Computed values

initially bare ZrN(100), after replacing 1.2 N per nm² by 3 F each, removal of one surface atom as ZrF(g), 0.84 nm² supercell / rev-vdW-DF2//r2SCAN+rVV10 (remark: not checked against measurements; an upper bound) / lowest-energy removal cost among the sites examined, any ligands taken off the surface: 8.52 eV
monoclinic ZrO2, fluorine–titanium defect pair (F_O–Ti_Zr), charge 0, spin 1/2, on the O site with 3 Zr at a mean 2.09 Å, about C1 symmetry, nucleus: Zr with 7 O at 2.06 to 2.29 Å, 3.38 Å from the atom with the most spin / HSE06 (remark: hardly checked against measurements for such a metal; the isotropic part lacks core polarization) / ⁹¹Zr anisotropic hyperfine coupling constant b (A∥ = a + 2b): -0.32 MHz
amorphous SiO_x network with stoichiometry x = 1.75 (represented by Si40O70), one N2 molecule, at one cell's bottleneck, in a ring of 7 Si and 6 O atoms, centred 2.38 Å from the nearest atom of the undisturbed glass, closest contact N to O 2.63 Å, at the transition state / r2SCAN+rVV10 (remark: the glass is a bond-switching model) / net AIM charge on the molecule: -0.03 e / separation of the bonded atoms in the molecule: 1.112 Å / maximum host-atom displacement: 0.25 Å / strain energy stored in the glass: 0.15 eV
Ti adatom on freestanding monolayer 2H-WSe2 under 2% biaxial tensile strain / r2SCAN+rVV10 (remark: not checked against measurements) / binding energy of the free neutral atom to the sheet (positive if bound): 2.66 eV